Crystal & Space group & Theory & Bulk modulus [GPa] \\
\hline
NaNb3Bi2 & P4/mmm & r2SCAN & 67 \\